First-principles data

Q: What does RPBE//r²SCAN+rVV10 give for the etch step *OH + *OH → *O + H2O(g) (H2O forming from OH and a neighbouring OH; once the site has reacted with 2 HBr) on pristine amorphous HfO2 surface (1.19 nm^2 surface supercell) (remark: not checked against measurements; a higher saddle may lie on the way; one patch of a glass that a learned potential made; the initial surface may have a lower form)?
A: The overall barrier including desorption (largest rise from any state to a later one) is 1.27 eV.

Q: What does r²SCAN+rVV10 give for wurtzite-type ZnS with magnesium substituted on 50% of the cation sites (unstressed, one Zn24Mg24S48 SQS, +P to −P along the lowest unconstrained path located, 48 f.u. switched) (remark: not checked against measurements)?
A: The energy barrier to polarisation reversal, ΔEb is 67.9 meV per formula unit.

Q: What does PBEsol give for the band of the O-H stretch of OH bonded to three La (the lower in wavenumber of 2 such; one mode per cell) at the reacting site before the step O-H* + O-HfCl3* → (O)2HfCl2* + HCl (earlier: HfCl4 binds at O-H and loses Cl as HCl) on hydroxyl-terminated hexagonal La2O3(0001) with a surface OH density of 10.0 nm⁻² (supercell cross-section 1.2 nm²) (remark: such values missed their lab check in r2SCAN+rVV10; one of several forms of this termination)?
A: The harmonic vibrational frequency is 3665 cm⁻¹.

Q: What does r²SCAN+rVV10 give for Sn_4 on Ru(0001) with every fcc hollow filled by H (most stable configuration found, no reaction with the surface) (remark: this method missed its lab check)?
A: The cohesive energy per atom of the adsorbed cluster, including its bonding to the surface, vs. free atoms (positive = bound) is 3.65 eV and the reaction energy for dissociation into adsorbed fragments of 2 and 2 atoms is 0.05 eV.

Q: What does TASK give for V_N near the Al0.5Ga0.5N/GaN(0001) interface, with the Al0.5Ga0.5N pseudomorphic (Al0.5Ga0.5N side, 4.1 Å from interface 2, adjacent GaN (000-1) with N polarity, 2 Al + 2 Ga bonded site) (remark: one site in one model; shallow levels aren't counted)?
A: The most stable defect charge state with the Fermi energy at the valence-band maximum of GaN is 1 e and the thermodynamically stable charge state at EF = E_CBM in GaN is -1 e.

Q: What does r2SCAN give for an O atom (bonded to 3 Ga; 2.93 Å from the defect) at an O vacancy (charge 0; the missing O was bonded to 3 Ga; nearest metals Ga at 1.4 Å, Ga at 1.5 Å, Ga at 2.8 Å, Ga at 3.4 Å and Ga at 3.6 Å) in a-GaZnO (Ga:Zn = 2:1) (remark: such values missed their lab check; a learned potential made the glass; includes a lasting rearrangement of the glass)?
A: The ¹⁷O QCC (C_Q) is 5.59 MHz and the quadrupole asymmetry parameter η is 0.78.

Q: What does transition-state theory on RPBE with r²SCAN+rVV10's prefactor give for a single silver adatom at the B-type step edge, with its triangular microfacet, on aluminum (111) (remark: the same calculation in r2SCAN+rVV10 missed its lab check on barriers; the prefactor is assumed, and may be tenfold off)?
A: The exchange rate per path for step descent at 25 °C is 1.3e+10 s⁻¹ and the exchange rate per path for step descent at 100 °C is 3.3e+10 s⁻¹.

Q: What does HISS give for a silicon dangling bond back-bonded to three oxygen atoms near the interface of SiO2 with Si0.75Ge0.25(001) coherently strained to Si (3.6 Å into the amorphous SiO2 from interface 2, total charge 0, reaction: Si• + NH3 → Si-NH2 + H) (remark: one path at one site in one model; the bonds that change differ from those named; more than one step, with one saddle converged; not checked against measurements)?
A: The transition-state energy relative to the isolated neutral dangling bond and gas-phase NH3 is 0.18 eV.

Q: What does r2SCAN give for an O atom (bonded to 2 In and 2 Zn; 2.50 Å from the defect) at an O vacancy (charge 0; the missing O was bonded to 2 In and 2 Zn; nearest metals In at 1.5 Å, Zn at 1.8 Å, Zn at 2.2 Å, Ga at 3.0 Å and In at 3.1 Å) in amorphous InGaZnO_x (In/Ga/Zn molar ratio 1/1/4) (remark: not checked against measurements; a learned potential made the glass; with the core hole its sign may differ)?
A: The O 1s binding energy shift without final-state effects, relative to the O average in the defect-free film is -0.49 eV and the initial-state oxygen 1s core-electron binding energy minus that of the same atom without the defect is 0.16 eV.

Task: estimate the r²SCAN+rVV10 result for F-covered Ir(100) at a coverage of 3.4 F atoms/nm², starting from the clean surface (1.18 nm^2 surface supercell) (remark: from a provisional projection).
Answer: initial-state average ICOHP of the back bonds to Ir left unbroken, for surface Ir that gains 1 added F neighbors -1.62 eV and ⟨ICOHP⟩ of intact Ir–Ir backbonds, after modification, surface Ir with 1 added F -1.50 eV

Q: What does PBEsol give for O/V(110) (single adatom) (remark: not checked against measurements)?
A: The Eb of the adatom relative to the free atom (negative = bound) is -8.622 eV.

Q: What does r2SCAN give for an O atom (bonded to 2 In, 1 Ga and 1 Zn; 3.39 Å from the defect) at an O vacancy holding one H (charge +1; as H on metal; the missing O was bonded to 2 Ga; nearest metals Ga at 1.8 Å, Ga at 2.4 Å, Zn at 2.7 Å, Ga at 2.9 Å and Zn at 3.0 Å) in amorphous InGaZnO_x (In/Ga/Zn molar ratio 1/4/1) (remark: not checked against measurements; a learned potential made the glass; without the cell's charged background, about 0.2 eV higher per unit of positive charge; with the core hole its sign may differ)?
A: The O 1s binding energy shift without final-state effects, relative to the O average in the defect-free film is -0.29 eV and the initial-state oxygen 1s core-electron binding energy minus that of the same atom without the defect is 0.09 eV.